Calculated properties

[r²SCAN] 2H-aluminium phosphide(11-20), 3.9 Å thick layer (remark: doubtful: it includes the strain energy of another functional's geometry): surface energy γ = 0.79 J m⁻²
[PBEsol] chromium tantalate(100) in Cmmm, 9.7 Å thick layer: surface energy γ = 1.73 J m⁻²
[PBE] aluminum nitride(001) in Fm-3m, 6.1 Å thick layer (remark: doubtful: it includes the strain energy of another functional's geometry): surface energy γ = 1.24 J m⁻²
[EAM (force field)] AlCu(110) in P4/mmm, 11.8 Å thick layer: surface energy γ = 1.43 J m⁻²
[LDA] zirconium titanate(110) in C2/m, 11.0 Å thick layer (remark: doubtful: it includes the strain energy of another functional's geometry): surface energy γ = 0.96 J m⁻²
[revPBE] CsCdBr3 in P63/mmc, (10-10) surface, 6.8 Å film (remark: doubtful: it includes the strain energy of another functional's geometry): surface energy γ = 0.06 J m⁻²
[revPBE] Mn3Pt(0001) in P63/mmc, 8.0 Å thick layer (remark: doubtful: it includes the strain energy of another functional's geometry): surface energy γ = 2.54 J m⁻²
[PBE] In2GaAlSb4 in Cm, (010) surface, 9.1 Å film: surface energy γ = 0.40 J m⁻²